First-principles data

compound & space group & system & functional & result \\
\hline
ordered NbAs$_{0.5}$P$_{0.5}$ & No. 7 & sheared by +1.8% between the [100] and [010] axes & r2SCAN+D3(BJ) & calculated electronic band gap 0.00 eV \\
Ca2VO3 & Immm & -0.8% uniaxial strain along [010] & HISS & maximum spin magnetic moment on a single atom 2.462 μ_B; energy relative to the unstrained structure 0.681 meV atom⁻¹; uniaxial stress (+ tensile, − compressive) -2.238 GPa \\
CsO & No. 64 & - & DFT (PBEsol) & static ε$_{r}$ 9.4 \\
Mg4IrRhSn2 & P-6m2 & - & PET-OMAD-S (machine-learned potential) & mean atomic volume 18.8 Å³/atom \\